Simulation summary

PrRbSiTe4 (P21/m) by r²SCAN+rVV10 -> electron mass (along b) 0.39 m_e, electron mass (at 4° from a) 0.67 m_e, electron mass (at 4° from the normal to the ab plane) 6.3 m_e
K4ZnF6 (R-3c) by r2SCAN meta-GGA -> calculated band gap 5.73 eV
CdP2Sr2 (Cmc21) by r²SCAN+rVV10 -> field gradient Vzz (Cd) 5.70 ×10²¹ V/m², field gradient's asymmetry (Cd) 0.91
AsBi3Y4 (Cmmm) by r²SCAN+rVV10 -> unscreened plasma energy of free electrons 2.03 eV, least unscreened plasma energy over polarisations 1.92 eV, lowest plasmon 15.19 eV, sunlight absorbed by an opaque piece 60 %, daylight through a 10 nm film 37 %, width of hyperbolic range 0.00 eV
C12H34Cl6O14Tb2 (P-1) by r²SCAN+rVV10 -> electron density of states mass 3.0 m_e, effective density of conduction states at 300 K 1.3e+20 per cm³, distance to the next conduction band 0.11 eV, hole mass 9.7 m_e, hole density of states mass 9.0 m_e, effective density of valence states at 300 K 6.8e+20 per cm³
IrRh3Y2 (R-3m) by r2SCAN meta-GGA -> energy of formation -0.80 eV per atom
PdTh2 (I4/mcm) by r2SCAN meta-GGA -> energy of formation -0.51 eV per atom
AuNi2Sc2 (P4/mbm) by r2SCAN meta-GGA -> volume 16.0 Å³ per atom
C14H18Cu2N2O14 (P-1) by r²SCAN+rVV10 -> largest spin moment within a sphere 0.68 μB
(H3O)2MgZr2(SO4)6·2H2O (P1) by HSE06 hybrid DFT -> calculated band gap 4.27 eV
Ga2Ru3V (P4/mmm) by r2SCAN meta-GGA -> unscreened plasma energy of free electrons 4.38 eV, least unscreened plasma energy over polarisations 3.52 eV, lowest plasmon 20.19 eV, sunlight absorbed by an opaque piece 43 %, daylight through a 10 nm film 12 %, width of hyperbolic range 0.00 eV
NbSnTa4 (C2/m) by r2SCAN meta-GGA -> interband ε2 (0.5 eV) 69, interband ε2 (0.75 eV) 49, interband ε2 (1 eV) 42, interband ε2 (1.25 eV) 35, interband ε2 (1.5 eV) 29, interband ε2 (2 eV) 24
HfTaW14 (Cmmm) by r2SCAN meta-GGA -> resistivity times mean free path along worst axis 12.4 ×10⁻¹⁶ Ω m²
Cu3S3SeSn (Cm) by r2SCAN meta-GGA -> electrons per atom (filled shells, Cu 3d) 9.7, band centre from the Fermi level (filled shells, Cu 3d) -2.15 eV, electrons per atom (filled shells, Sn 5s) 1.3, band centre from the Fermi level (filled shells, Sn 5s) -8.53 eV, electrons per atom (filled shells, Sn 5p) 2.0, electrons per atom (filled shells, Se 4p) 4.7
CoSn3Sr (I4mm), 119Sn Mössbauer spectrum by r2SCAN meta-GGA -> mean isomer shift against CaSnO3 or SnO2 2.15 mm/s
Br2ISr (C2/m) by r²SCAN+rVV10 -> mean Bader basin volume (Sr) 19.3 Å³, mean Bader basin volume (I) 47.0 Å³, mean Bader basin volume (Br) 41.4 Å³
Sr10N5BrCl4 (R-3m) by r2SCAN meta-GGA -> elastic constant (C11) 102 GPa, elastic constant (C12) 31.5 GPa, elastic constant (C13) 28.4 GPa, elastic constant (C33) 93.4 GPa, elastic constant (C44) 30.2 GPa, elastic constant (C14) -6.7 GPa
CsRbNpBr6 (P-31c) by r²SCAN+rVV10 -> site moments (Np) 2.97 μB
FSe2SrY (P4/nmm) by r²SCAN shifted to the HSE06 gap -> refractive index at 589 nm (across c) 2.38, refractive index at 589 nm (along c) 2.54
Ir6MnV3 (P21/m) by r2SCAN meta-GGA -> states at Fermi level with spin-orbit coupling 0.57 per eV per atom, cohesive energy with spin-orbit coupling 6.06 eV/atom
Ba6Sc2Ti4O17 (P63/mmc) by r2SCAN meta-GGA -> electron mass (in the ab plane) 2.1 m_e, electron mass (along c) 34 m_e
PdScY (Pnma) by r2SCAN meta-GGA -> resistivity times mean free path along worst axis 31.2 ×10⁻¹⁶ Ω m²
Ag2AuCu2Pd2 (C2/m) by r2SCAN meta-GGA -> bulk modulus 145 GPa
C6H8Ag2N4O6S (P-1) by r²SCAN+rVV10 shifted to the HSE06 gap -> refractive index at long wavelengths 1.83, electronic permittivity 3.34, refractive index at 589 nm 1.90, birefringence at long wavelengths 0.383, birefringence at 589 nm 0.448, onset of direct absorption at 1 per μm 2.77 eV